DFT results

VTiMnS4 in #8 by PBEsol => formation energy -1.09 eV/atom
CsBiS2 in R3m, on the lattice of CsBiSe2 by r2SCAN => calculated band gap 1.31 eV [experimental value: unstrained CsBiS2 (γ): band gap = 1.1 eV]
Mn4OsGe in Cmmm by PBEsol (remark: doubtful) => density 11.20 g/cm³, mean distance to the nearest neighbour 2.484 Å, lattice constant a 3.652 Å, lattice constant b 10.80 Å, lattice constant c 3.631 Å, mean distance from the Os site to its 12 nearest neighbours 2.603 Å
Al2PtIrMg4 in #187, +2% biaxial strain in the (0001) plane, other dimensions held by LDA => density of states within about 0.2 eV of the Fermi level 0.490 states/eV per atom
Zn5AgIr2 in #139, -0.5% uniaxial strain along [100] by PBEsol => volume 13.8 Å³/atom
Ba2In2O5 in Ima2 by PBEsol+D3 (remark: doubtful: it includes the strain energy of another functional's geometry) => formation energy -2.25 eV/atom
Sc3SbIn2F14 in #44 by r2SCAN => formation energy -3.38 eV/atom
La2Sn2O7 in Fd-3m, +1.5% uniaxial strain along [110] by PET-OMAD-S (machine-learned potential) => volume 14.1 Å³/atom
Ge5STe4 in Imm2 by PBEsol => calculated band gap 0.21 eV
KHI2 in #166 by HSE06+BSE => binding energy of the lowest direct exciton 1.215 eV, energy of the lowest bright exciton 3.676 eV, refractive index at 589 nm with excitons 1.999
Fr3HI2 in #164 by HSEsol => bulk modulus 9 GPa
Ru2Si3Ge in #224 by r2SCAN => volume 15.4 Å³/atom
Ru3Pt2Ag in Cm, +1% biaxial strain in the (001) plane by r2SCAN => density of states within about 0.2 eV of the Fermi level 1.128 states/eV per atom, energy relative to the unstrained cell 4.281 meV/atom, mean in-plane stress, positive in tension 4.513 GPa
tetragonal lanthanum orthovanadate in #141, +2% uniaxial strain along [100] by r2SCAN => electron effective mass 1.25 m_e
Zn2Co2AgAu2 in #12 by PBEsol (remark: doubtful: it relaxed to a cell whose proportions differ from the given one's by over 8%) => formation energy 0.01 eV/atom
Ni3Pd3GeSi5 in #99 by SevenNet-l3i5 (machine-learned potential) (remark: doubtful: it relaxed to a cell whose proportions differ from the given one's by over 8%) => elastic constant C11 155.3 GPa, elastic constant C12 159.8 GPa, elastic constant C13 124.7 GPa, elastic constant C33 258.2 GPa, elastic constant C44 40.43 GPa